Computed values

With HSE06 at r2SCAN's lattice, we obtain for the Sr_Zr–Si_Zr center in monoclinic ZrO2 (C1-symmetric defect with net charge -2) (remark: the structure may be metastable in r2SCAN) an average distance between the defect Si atom and 4 neighboring O atoms of 1.640 Å.